Computed values

cubic Fr2PuI6 (space group Fm-3m); r²SCAN+rVV10 shifted to the HSE06 gap; linear absorption coefficient (direct transitions, 589 nm) 8.8 per μm; ideal solar cell efficiency for a 0.5 μm thick absorber with direct absorption only 29.2 %
TiRuAl2 (space group F-43m); r²SCAN shifted to the HSE06 gap; linear absorption coefficient (direct transitions, 589 nm) 92 per μm; ideal solar cell efficiency for a 0.5 μm thick absorber with direct absorption only 25.0 %
Tb3Cu3Sb4 (space group I-43d); r²SCAN shifted to the HSE06 gap; linear absorption coefficient (direct transitions, 589 nm) 57 per μm; ideal solar cell efficiency for a 0.5 μm thick absorber with direct absorption only 15.9 %
cubic Rb4BaPu3O12 (space group Im-3m); r²SCAN shifted to the HSE06 gap; linear absorption coefficient (direct transitions, 589 nm) 0.00 per μm; ideal solar cell efficiency for a 0.5 μm thick absorber with direct absorption only 17.1 %
cubic ZrIrCuSn (space group F-43m); r²SCAN shifted to the HSE06 gap; linear absorption coefficient (direct transitions, 589 nm) 43 per μm; ideal solar cell efficiency for a 0.5 μm thick absorber with direct absorption only 10.4 %
cubic LiLuNiSn (space group F-43m); r²SCAN shifted to the HSE06 gap; linear absorption coefficient (direct transitions, 589 nm) 57 per μm; ideal solar cell efficiency for a 0.5 μm thick absorber with direct absorption only 11.4 %
cubic Sr2MnTiO6 (space group Fm-3m); r²SCAN+U shifted to the HSE06 gap; linear absorption coefficient (direct transitions, 589 nm) 0.00 per μm; ideal solar cell efficiency for a 0.5 μm thick absorber with direct absorption only 2.5 %
cubic La3Ag3Bi4 (space group I-43d); r²SCAN+rVV10 shifted to the HSE06 gap; linear absorption coefficient (direct transitions, 589 nm) 56 per μm; ideal solar cell efficiency for a 0.5 μm thick absorber with direct absorption only 21.1 %
Cs2ReI6 (space group Fm-3m); r²SCAN+rVV10 shifted to the HSE06 gap; linear absorption coefficient (direct transitions, 589 nm) 0.057 per μm; ideal solar cell efficiency for a 0.5 μm thick absorber with direct absorption only 14.2 %
cubic Th2Np2N7 (space group Fd-3m); r²SCAN shifted to the HSE06 gap; linear absorption coefficient (direct transitions, 589 nm) 5.9 per μm; ideal solar cell efficiency for a 0.5 μm thick absorber with direct absorption only 16.8 %
cubic KAg3TiS4 (space group P-43m); r²SCAN+rVV10 shifted to the HSE06 gap; linear absorption coefficient (direct transitions, 589 nm) 0.00 per μm; ideal solar cell efficiency for a 0.5 μm thick absorber with direct absorption only 3.2 %
rhombohedral CsMoCl6 (space group R3m); r²SCAN+U+rVV10 shifted to the HSE06 gap; linear absorption coefficient (direct transitions, 589 nm) 1.4 per μm; ideal solar cell efficiency for a 0.5 μm thick absorber with direct absorption only 21.3 %
K2CuFeCl6 (space group Fm-3m); r²SCAN+U shifted to the HSE06 gap; linear absorption coefficient (direct transitions, 589 nm) 67 per μm; ideal solar cell efficiency for a 0.5 μm thick absorber with direct absorption only 19.7 %
NaCaMnH6 (space group F-43m); r²SCAN shifted to the HSE06 gap; linear absorption coefficient (direct transitions, 589 nm) 0.00 per μm; ideal solar cell efficiency for a 0.5 μm thick absorber with direct absorption only 3.3 %
cubic Ba6NpO8 (space group Fm-3m); r²SCAN shifted to the HSE06 gap; linear absorption coefficient (direct transitions, 589 nm) 0.00 per μm; ideal solar cell efficiency for a 0.5 μm thick absorber with direct absorption only 9.8 %
alpha-LiMgP; r²SCAN shifted to the HSE06 gap; linear absorption coefficient (direct transitions, 589 nm) 0.00 per μm; ideal solar cell efficiency for a 0.5 μm thick absorber with direct absorption only 1.2 %
half-Heusler TmNiBi; r²SCAN shifted to the HSE06 gap; linear absorption coefficient (direct transitions, 589 nm) 44 per μm; ideal solar cell efficiency for a 0.5 μm thick absorber with direct absorption only 2.1 %
cubic NaNiH3 (space group Pm-3m); r²SCAN shifted to the HSE06 gap; linear absorption coefficient (direct transitions, 589 nm) 0.00 per μm; ideal solar cell efficiency for a 0.5 μm thick absorber with direct absorption only 1.9 %
cubic Ba2NpAmO6 (space group Fm-3m); r²SCAN shifted to the HSE06 gap; linear absorption coefficient (direct transitions, 589 nm) 0.00 per μm; ideal solar cell efficiency for a 0.5 μm thick absorber with direct absorption only 12.8 %
cubic Sr2AgSb (space group Fm-3m); r²SCAN+rVV10 shifted to the HSE06 gap; linear absorption coefficient (direct transitions, 589 nm) 27 per μm; ideal solar cell efficiency for a 0.5 μm thick absorber with direct absorption only 4.1 %
Ag3InTiS4 (space group P-43m); r²SCAN+rVV10 shifted to the HSE06 gap; linear absorption coefficient (direct transitions, 589 nm) 0.00 per μm; ideal solar cell efficiency for a 0.5 μm thick absorber with direct absorption only 5.7 %
cubic Ba2CrAmO6 (space group Fm-3m); r²SCAN+U shifted to the HSE06 gap; linear absorption coefficient (direct transitions, 589 nm) 0.00 per μm; ideal solar cell efficiency for a 0.5 μm thick absorber with direct absorption only 8.6 %
cubic Ba2AlRuO6 (space group Fm-3m); r²SCAN shifted to the HSE06 gap; linear absorption coefficient (direct transitions, 589 nm) 0.00 per μm; ideal solar cell efficiency for a 0.5 μm thick absorber with direct absorption only 9.3 %
cubic CsSi (space group P-43n); r²SCAN shifted to the HSE06 gap; linear absorption coefficient (direct transitions, 589 nm) 0.00 per μm; ideal solar cell efficiency for a 0.5 μm thick absorber with direct absorption only 19.0 %
cubic Ra2HgSn (space group Fm-3m); r²SCAN shifted to the HSE06 gap; linear absorption coefficient (direct transitions, 589 nm) 100 per μm; ideal solar cell efficiency for a 0.5 μm thick absorber with direct absorption only 4.9 %
cubic Ge3As4 (space group P-43m); r²SCAN shifted to the HSE06 gap; linear absorption coefficient (direct transitions, 589 nm) 37 per μm; ideal solar cell efficiency for a 0.5 μm thick absorber with direct absorption only 15.9 %
Mg3ZnPo4 (space group P-43m); r²SCAN shifted to the HSE06 gap + SOC; linear absorption coefficient (direct transitions, 589 nm) 8.4 per μm; ideal solar cell efficiency for a 0.5 μm thick absorber with direct absorption only 22.4 %
cubic Sr2CaRhO6 (space group Fm-3m); r²SCAN shifted to the HSE06 gap; linear absorption coefficient (direct transitions, 589 nm) 51 per μm; ideal solar cell efficiency for a 0.5 μm thick absorber with direct absorption only 18.2 %
cubic Cs2RbRuCl6 (space group Fm-3m); r²SCAN+rVV10 shifted to the HSE06 gap; linear absorption coefficient (direct transitions, 589 nm) 0.00 per μm; ideal solar cell efficiency for a 0.5 μm thick absorber with direct absorption only 5.2 %
cubic CsUS3 (space group Pm-3m); r²SCAN+rVV10 shifted to the HSE06 gap; linear absorption coefficient (direct transitions, 589 nm) 27 per μm; ideal solar cell efficiency for a 0.5 μm thick absorber with direct absorption only 31.4 %
cubic VMoF6 (space group Fm-3m); r²SCAN+U shifted to the HSE06 gap; linear absorption coefficient (direct transitions, 589 nm) 0.00 per μm; ideal solar cell efficiency for a 0.5 μm thick absorber with direct absorption only 0.3 %
cubic Rb2CuSbCl6 (space group Fm-3m); r²SCAN+rVV10 shifted to the HSE06 gap; linear absorption coefficient (direct transitions, 589 nm) 0.00 per μm; ideal solar cell efficiency for a 0.5 μm thick absorber with direct absorption only 3.2 %